Calculated properties

With r2SCAN+rVV10, we obtain for the reaction Sb (adatom) + P (top layer) → Sb (top layer) + P (adatom) (incorporation of an adatom) on bare InP(110) (in-plane supercell area of 1.47 nm²) (remark: includes a rearrangement of the surface; charges from the smooth valence density) a Bader charge of the Sb atom (in the top layer) of -0.36 e.
With r²SCAN, we obtain for the point defect Sb(Si) in orthorhombic disilicon dinitride oxide [No. 36] a net atomic charge of Sb from Bader analysis, defect charge state +1 of 2.72 e, a net atomic charge of Sb from Bader analysis, defect charge state -1 of 1.82 e, a net atomic charge of Sb from Bader analysis, defect charge state -3 of 1.13 e and a net atomic charge of Sb from Bader analysis, defect charge state -4 of 0.65 e.
With r²SCAN, we obtain for the point defect Sb(Ge) in germanium a net atomic charge of Sb from Bader analysis, defect charge state +1 of 0.00 e.